Task: estimate the BEEF-vdW result for Au incorporated on the Ni sublattice in HNiOCl in Cm (1/9 substitution) (remark: doubtful: the moment doesn't fit the electron count, so bands are partly filled on this k-mesh).
Answer: net spin magnetisation per cell 15.97 μ_B and maximum local spin moment 1.530 μ_B

Q: What does optB88-vdW give for Ru incorporated on the Y sublattice (site 1 of 2) in cubic yttrium(III) oxide in Ia-3 (1/16 substitution)?
A: The net spin magnetisation per cell is 1 μ_B and the maximum local spin moment is 0.800 μ_B.

Task: estimate the WC result for Pd incorporated on the Ta sublattice in Ta2O5 (tantalum(V) oxide) in Cmmm (1/8 substitution).
Answer: net spin magnetisation per cell 0.966 μ_B and maximum local spin moment 0.240 μ_B

Task: estimate the TASK result for Se incorporated on the Cl sublattice in Cs2NaYCl6 (dicesium sodium yttrium hexachloride) in Fm-3m (1/24 substitution).
Answer: net spin magnetisation per cell 0.997 μ_B and maximum local spin moment 0.536 μ_B

Task: estimate the MS-B86bl result for Ti incorporated on the Nb sublattice in lithium tantalum niobium oxide (Li2TaNbO6) in P4mm (1/4 substitution).
Answer: net spin magnetisation per cell 1 μ_B and maximum local spin moment 0.190 μ_B

Q: What does r2SCAN+D3(BJ) give for La incorporated on the Ca sublattice (6-fold site) in calcium palladium oxide (Ca4PdO6) in R-3c (1/16 substitution)?
A: The net spin magnetisation per cell is 1 μ_B and the maximum local spin moment is 0.261 μ_B.

Task: estimate the DFT (LDA) result for Nb substituting for Si in chalcopyrite MgSiP2 in I-42d (1 in 10).
Answer: net spin magnetisation per cell 1 μ_B and maximum local spin moment 0.620 μ_B

Q: What does TASK give for Na incorporated on the W sublattice in tetragonal barium tungsten oxide (1/8 substitution)?
A: The net spin magnetisation per cell is 4.989 μ_B and the maximum local spin moment is 0.753 μ_B.

Q: What does DFT (LDA) give for Sb incorporated on the S sublattice (site 3 of 3) in calcium sulfide (Ca6S5) in C2/m (1/15 substitution)?
A: The net spin magnetisation per cell is 0.996 μ_B and the maximum local spin moment is 0.136 μ_B.

Task: estimate the rVV10 result for As incorporated on the Te sublattice (site 6 of 7) in VMo3SeTe7 in P3m1 (1/21 substitution) (remark: doubtful: the moment doesn't fit the electron count, so bands are partly filled on this k-mesh).
Answer: net spin magnetisation per cell 2.867 μ_B and maximum local spin moment 0.874 μ_B

Q: What does vdW-DF-cx give for a neutral interstitial H atom in cesium sodium selenide (CsNaSe) in P4/nmm (24 atoms/cell)?
A: The net spin magnetisation per cell is 1 μ_B and the maximum local spin moment is 0.189 μ_B.

Task: estimate the PBEsol+SOC result for Ga incorporated on the Ge sublattice in CdLi2GeO4 in Pmn21 (1/4 substitution).
Answer: net spin magnetisation per cell 0.999 μ_B, maximum local spin moment 0.335 μ_B and largest magnitude of the atomic orbital moment μL 0.003 μ_B

Q: What does BEEF-vdW give for Ga incorporated on the Ge sublattice in Mg2GeO4 (magnesium orthogermanate) in Imma (1/4 substitution)?
A: The net spin magnetisation per cell is 0.999 μ_B and the maximum local spin moment is 0.140 μ_B.

Q: What does DFT (PBEsol) give for the neutral Ga vacancy (site 1 of 3) in indium gallium aluminum nitride (InGa3AlN5) in R3m (40 atoms/cell)?
A: The net spin magnetisation per cell is 1 μ_B and the maximum local spin moment is 0.502 μ_B.

Q: What does DFT (r2SCAN) give for Lu substituting for Mn in τ-MnAl in P4/mmm (1 in 16) (remark: doubtful)?
A: The net spin magnetisation per cell is 42.08 μ_B.

Task: estimate the r2SCAN+rVV10 result for a neutral Pd-on-Hf antisite (site 1 of 3) in Hf-Co-Pd compound Hf5Co4Pd in P4/mmm (40 atoms/cell) (remark: doubtful).
Answer: net spin magnetisation per cell 12.76 μ_B

Q: What does rVV10 give for Se incorporated on the Ge sublattice in orthorhombic copper metagermanate in Pmma (25% Se doping) (remark: not the ground state)?
A: The net spin magnetisation per cell is 4 μ_B and the maximum local spin moment is 0.646 μ_B.

Q: What does DFT (r2SCAN) give for Pb incorporated on the Ga sublattice (site 1 of 2) in gallium aluminum nitride (Ga3Al2N5) in Imm2 (1/15 substitution)?
A: The net spin magnetisation per cell is 1 μ_B and the maximum local spin moment is 0.191 μ_B.

Task: estimate the r2SCAN+rVV10 result for Hf incorporated on the Cu sublattice in wurtz-stannite CdCu2SiS4 (1/8 substitution).
Answer: net spin magnetisation per cell 1 μ_B and maximum local spin moment 0.387 μ_B

Q: What does r2SCAN+rVV10 give for the neutral Mn vacancy in MnNa2GeO4 in Pc (32 atoms/cell)?
A: The net spin magnetisation per cell is 13 μ_B and the maximum local spin moment is 4.170 μ_B.

Task: estimate the rVV10 result for Co substituting for Te in InSiTe3 in P-31m (1 in 18).
Answer: net spin magnetisation per cell 1.002 μ_B and maximum local spin moment 1.099 μ_B

Task: estimate the PBEsol+D3(BJ) result for the neutral La vacancy in hexagonal LaH3O3 (28 atoms/cell).
Answer: net spin magnetisation per cell 3 μ_B and maximum local spin moment 0.360 μ_B

Q: What does DFT (r2SCAN) give for Nb substituting for V (site 1 of 4) in V2O3F3 in P1 (1 in 12)?
A: The net spin magnetisation per cell is 6 μ_B and the maximum local spin moment is 0.775 μ_B.

Q: What does DFT (PBEsol) give for a neutral In-on-As antisite (site 7 of 7) in In7AlPAs7 in Pmm2 (32-atom cell) (remark: doubtful)?
A: The net spin magnetisation per cell is 0.430 μ_B and the maximum local spin moment is 0.061 μ_B.

Task: estimate the DFT (r2SCAN) result for Pd incorporated on the Li sublattice in LiSb3O8 in P21/c (1/4 substitution) (remark: doubtful: the moment doesn't fit the electron count, so bands are partly filled on this k-mesh).
Answer: net spin magnetisation per cell 1.798 μ_B and maximum local spin moment 1.350 μ_B

Task: estimate the TASK result for the neutral Cs vacancy in Na2CsSbSe4 in I-42m (32 atoms/cell) (remark: doubtful: the moment doesn't fit the electron count, so bands are partly filled on this k-mesh).
Answer: net spin magnetisation per cell 0.838 μ_B and maximum local spin moment 0.078 μ_B

Task: estimate the DFT (PBEsol) result for B incorporated on the Ge sublattice in GeO2 (germanium oxide) in Ima2 (1/12 substitution).
Answer: net spin magnetisation per cell 1 μ_B and maximum local spin moment 0.377 μ_B

Q: What does DFT (PBEsol) give for the neutral Zr vacancy (site 1 of 2) in zirconium tungsten nitride (Zr3WN6) in Cmc21 (40 atoms/cell) (remark: doubtful)?
A: The net spin magnetisation per cell is 0.329 μ_B and the maximum local spin moment is 0.077 μ_B.

Task: estimate the HSEsol result for Te incorporated on the Br sublattice in cesium vanadium bromide (Cs2VBr6) in Fm-3m (1/24 substitution).
Answer: net spin magnetisation per cell 3 μ_B and maximum local spin moment 1.769 μ_B

Task: estimate the vdW-DF-cx result for the neutral O vacancy (site 4 of 4) in VMnMgP2O8F2 in P-1 (30 atoms/cell).
Answer: net spin magnetisation per cell 12 μ_B and maximum local spin moment 4.152 μ_B

Q: What does hybrid DFT (HSE06) give for C incorporated on the N sublattice in gamma′-PtFe3N (25% C doping)?
A: The net spin magnetisation per cell is 37.22 μ_B and the maximum local spin moment is 3.028 μ_B.

Q: What does HSE12s give for Mo incorporated on the Cr sublattice in chromium tungsten nitride (CrWN2) in Cm (1/8 substitution)?
A: The net spin magnetisation per cell is 2.003 μ_B and the maximum local spin moment is 3.159 μ_B.